First-principles data

ordered Ga0.5Al0.5N in P3m1, -1.5% biaxial strain in the (0001) plane / PET-OMat-S (machine-learned potential) / volume: 10.9 Å³ per atom